compound; symmetry; system; theory; remark; result
ZnO; P63mc; wurtzite structure, in biaxial tension in (0001), equal strains in the plane, free along its normal; r²SCAN; -; "volumetric strain under a biaxial strain of 0.8% 0.8 %; volumetric strain under a biaxial strain of 2% 1.8 %; volumetric strain under a biaxial strain of 4% 3.3 %; volumetric strain under a biaxial strain of 5% 3.7 %; volumetric strain under a biaxial strain of 5.5% 3.7 %; volumetric strain under a biaxial strain of 6% 3.6 %"
trigermanium tetranitride (Ge3N4); P6_3/m; β-Si3N4 structure, uniaxial tensile stress along [0001]; r²SCAN; -; "volume change at 1% tensile strain 0.6 %; volume change at 2.5% tensile strain 1.5 %; volume change at 5% tensile strain 3.0 %; volume change at 7.5% tensile strain 4.3 %; volume change at 10% tensile strain 5.5 %; volume change at 12.5% tensile strain 6.8 %"
zinc monosulfide (ZnS); P6_3mc; wurtzite phase, under uniaxial tensile stress in the [2-1-10] direction; r²SCAN; -; "volume change at 15% tensile strain 4.2 %; volume change at 17.5% tensile strain 4.3 %; volume change at 20% tensile strain 4.3 %; volume change at 22.5% tensile strain 4.2 %; volume change at 25% tensile strain 4.1 %; volume change at 27.5% tensile strain 3.6 %"
vanadium aluminium carbide (V2AlC); P6_3/mmc; MAX phase, [2-1-10] shear in the (0001) plane with the other five stress components relaxed; r²SCAN; -; "ΔV/V0 at shear strain γ = 15.8% 2.0 %; ΔV/V0 at shear strain γ = 17.5% 2.5 %"
hafnium(IV) carbide (HfC); Fm-3m; (001)[110] shear loading, all other σij = 0; r²SCAN; -; "ΔV/V0 at shear strain γ = 21% 0.0 %; ΔV/V0 at shear strain γ = 24.5% 0.3 %; ΔV/V0 at shear strain γ = 28% 0.7 %; ΔV/V0 at shear strain γ = 31.5% 1.3 %"
cobalt metal (Co); P6_3/mmc; constant hydrostatic P = 4 GPa, tension ∥ [0001], other σij relaxed, σ and ε referenced to the state under P alone; GGA-PBEsol; -; "volume change at 1% tensile strain 0.6 %; volume change at 2.5% tensile strain 1.4 %; volume change at 5% tensile strain 3.0 %; volume change at 7.5% tensile strain 4.6 %; volume change at 10% tensile strain 6.4 %"
GaP; F-43m; in shear on (111) along [-1-12], other stresses relaxed; r²SCAN; -; "ΔV/V0 at shear strain γ = 1.4% 0.0 %; ΔV/V0 at shear strain γ = 3.5% 0.0 %; ΔV/V0 at shear strain γ = 7% 0.0 %; ΔV/V0 at shear strain γ = 10.5% -0.1 %; ΔV/V0 at shear strain γ = 14% -0.2 %; ΔV/V0 at shear strain γ = 17.5% -0.2 %"
zirconium boride (ZrB2); P6/mmm; AlB2-type phase, stretched in the [2-1-10] direction under uniaxial stress conditions; r²SCAN; -; "volume change at 1% tensile strain 0.7 %; volume change at 2.5% tensile strain 1.7 %; volume change at 5% tensile strain 3.5 %; volume change at 7.5% tensile strain 5.4 %; volume change at 10% tensile strain 7.2 %"
germanium (Ge); Fd-3m; ordered alloy formed by replacing 1 out of every 16 Ge atoms with O, uncharged Imm2 Ge15O, stretched in the [111] direction, transverse and shear stresses relaxed; r²SCAN; the cell distorts with no load, and only one orientation of that was followed; "volume change at 1% tensile strain 0.7 %; volume change at 2.5% tensile strain 1.8 %; volume change at 5% tensile strain 3.6 %; volume change at 7.5% tensile strain 5.6 %; volume change at 10% tensile strain 7.8 %; volume change at 12.5% tensile strain 9.7 %"
scandium trialuminide (Al3Sc); Pm-3m; L1_2 structure, uniaxial compression along [100], all other stress components relaxed; r²SCAN; -; "volumetric strain (expansion positive) under 0.8% compressive strain -0.5 %; volumetric strain (expansion positive) under 2% compressive strain -1.3 %; volumetric strain (expansion positive) under 4% compressive strain -2.5 %; volumetric strain (expansion positive) under 6% compressive strain -3.5 %; volumetric strain (expansion positive) under 8% compressive strain -4.3 %; volumetric strain (expansion positive) under 10% compressive strain -4.9 %"
BeSe; F-43m; in tension along [100], other stresses relaxed; r²SCAN; -; "volume change at 1% tensile strain 0.4 %; volume change at 2.5% tensile strain 1.1 %; volume change at 5% tensile strain 2.4 %; volume change at 7.5% tensile strain 3.7 %; volume change at 10% tensile strain 5.2 %; volume change at 12.5% tensile strain 6.7 %"
Cu6Sn5; C2/c; η′-phase structure, axes b < c < a, β = 98°, in shear on (110) along [1-10], other stresses relaxed; r²SCAN; -; "ΔV/V0 at shear strain γ = 1.4% 0.0 %; ΔV/V0 at shear strain γ = 3.5% 0.1 %; ΔV/V0 at shear strain γ = 7% 0.4 %; ΔV/V0 at shear strain γ = 10.5% 0.8 %; ΔV/V0 at shear strain γ = 14% 1.4 %; ΔV/V0 at shear strain γ = 17.5% 2.1 %"